Computed values

1. In3TiSc12 (P4/mmm), O(i)^{0} center, 32-atom host supercell: r2SCAN density of states within about 0.4 eV of the Fermi level 1.273 states/eV per atom
2. Be2MgP2 (P-3m1), (10-11) slab, 14.0 Å thick film: LDA calculated smallest direct gap 1.666 eV